r2SCAN with semicore states predicts that an In atom (bonded to 6 O at 2.07 to 2.40 Å) in amorphous In2O3 (defect-free, quenched sample 2) (remark: such values missed their lab check, which had only other elements; a learned potential made the glass; the sign means little, as η is near 1) has a ¹¹⁵In quadrupolar coupling constant C_Q of 175 MHz.
HSE06 on r2SCAN geometries gives an In atom (bonded to 6 O at 2.11 to 2.34 Å) in amorphous In-Ga-Zn oxide (In:Ga:Zn = 3:1:1) (defect-free, quenched sample 4) (remark: such values missed their lab check, which had only other elements; a learned potential made the glass; the sign means little, as η is near 1) a ¹¹⁵In quadrupolar coupling constant C_Q of -182 MHz.
r2SCAN with semicore states gives an In atom (bonded to 5 O at 2.06 to 2.21 Å) in amorphous phase of In-Ga-Zn-O with 4:1:1 cation stoichiometry (defect-free quenched configuration #4) (remark: such values missed their lab check, which had only other elements; a learned potential made the glass) a ¹¹⁵In quadrupolar coupling constant C_Q of 50 MHz.
LAK on r2SCAN geometries predicts that an In atom (bonded to 5 O; 2.80 Å from the defect) at interstitial H (charge -1; as a hydroxyl; nearest metals Ga at 2.5 Å, In at 2.8 Å, Zn at 2.8 Å, Zn at 3.2 Å and Ga at 3.3 Å) in amorphous phase of In-Ga-Zn-O with 3:1:2 cation stoichiometry (remark: such values missed their lab check, which had only other elements; a learned potential made the glass; it may ionize in a larger cell; metals trap two of the electrons, and in HSE06 such forms are almost never as stable as charge +1) has a ¹¹⁵In quadrupolar coupling constant C_Q of -253 MHz.